| Compound | Symmetry | Functional | Remark | ΔH_mix relative to LaScGeO5 (C2/c) and YScGeO5 (C2/c) [meV atom⁻¹] |
|---|---|---|---|---|
| LaYSc2Ge2O10 | C2 | hybrid DFT (HSE06) | doubtful: it includes the strain energy of another functional's geometry | 0.568 |